Simulation summary

Q: What does r2SCAN meta-GGA give for the tetragonal ScZn₂Ga₂(100) surface (I4/mmm, #139) (7.8 Å film)?
A: The mean distance to the nearest neighbour is 2.558 Å, the distance between the film's outermost nuclei is 6.424 Å and the shortest distance between two atoms is 2.434 Å.

Task: estimate the DFT-LDA result for monoclinic Cs₂KRbTe₂Se₄ (Cm, #8) (remark: doubtful: it includes the strain energy of another functional's geometry).
Answer: energy of mixing from Cs2KRbTe6 and Cs2KRbSe6 in the Cm structure -59.12 meV/atom

Task: estimate the r2SCAN meta-GGA result for Zn substituting for Al (next to 4 P) in InAl3P3Sb (R3m) (1 in 12).
Answer: substitution energy 0.87 eV

Task: estimate the r2SCAN meta-GGA result for tetragonal LiLuS₂ (I4₁/amd, #141).
Answer: formation energy -2.11 eV/atom